Simulation summary

compound; symmetry; functional; result
hexagonal Eu5(PO4)3Cl; P6_3/m; r2SCAN meta-GGA; magnetic polarization J 1.35 T
orthorhombic Sr2ZnSi; Amm2; r2SCAN meta-GGA; "magnetic polarization J 0.022 T; Fermi-level spin polarization 24 %"
orthorhombic Cr2O2ClF; Pmm2; r²SCAN+U+rVV10; magnetic polarization J 0.88 T
Rb3CuBr5; I422; r²SCAN+U+rVV10; magnetic polarization J 0.038 T
monoclinic K3NpF6; P2_1/c; r²SCAN+U; magnetic polarization J 0.24 T
monoclinic C13H11CuNO4; Cc; r²SCAN+rVV10; magnetic polarization J 0.042 T
orthorhombic V6MoFe5; Immm; r2SCAN meta-GGA; "magnetic polarization J 0.27 T; Fermi-level spin polarization 35 %"
monoclinic Li2ScUS4; P2/m; r2SCAN meta-GGA; "magnetic polarization J 0.22 T; Fermi-level spin polarization 82 %"